Compound & Case & Theory & Remark & Transition level above valence band of 4H-SiC (+1/-1) [eV] \\
\hline
interstitially incorporated H close to where the SiO2 film meets the 4H-SiC(11-20) substrate & bonded to 1 C + 1 Si at q = +1 and to 4 Si at q = -1, 4H-SiC, 6.8 Å from interface 1 & TASK & one site in one model; its depth differs with its charge; the same calculation in HSE06 missed its lab check & 1.50 \\